| formula | space group | theory | conductivity mass with 10²¹ holes per cm³ at 600 K [mₑ] | Seebeck coefficient with 10²¹ holes per cm³ at 600 K from the bands alone [μV/K] | ratio of the best axis's peak power factor with electrons at 600 K to the worst axis's at that doping | ratio of the best axis's peak power factor with holes at 600 K to the worst axis's at that doping | complexity factor with 10²¹ electrons per cm³ at 600 K | complexity factor with 10²¹ holes per cm³ at 600 K |
|---|---|---|---|---|---|---|---|---|
| O4Y2 | C2/m | Boltzmann transport at a constant relaxation time (r2SCAN's bands fitted to HSE06's, with spin-orbit coupling) | 2.88 | 217.9 | 4.4 | 6.6 | 4.0 | 2.7 |